Calculated properties

a free-standing (111) film of 5 cation layers cut from monoclinic (P21/c) HfO2, with 3 H2O taken up on each face per 49 Å² cell | LDA on r2SCAN+rVV10 geometries (remark: not checked against measurements; sensitive to the arrangement of H) | vacuum-level difference ΔE_vac between the two sides (absolute value): 0.00 eV